Computed values

According to r2SCAN, monoclinic cobalt germanide CoGe₂ in No. 12 (under biaxial strain of +1% in the (001) plane) has a longest Co–X distance (X = first-shell neighbor) of 2.590 Å and an εzz (z normal to the (001) plane) of -0.934 %.